| formula | symmetry | system | method | phonon mean free path at 50% cumulative lattice thermal conductivity at 300 K (BTE, machine-learning potential) [nm] |
|---|---|---|---|---|
| LiMgP | No. 216 | temperature: 300 | Boltzmann equation in PET-MAD (on a structure that the potential relaxed and DFT didn't) | 35.8 |
| YCuS<sub>2</sub> | No. 156 | temperature: 300 | Boltzmann equation in PET-OMAD (on a structure that the potential relaxed and DFT didn't) | 48.9 |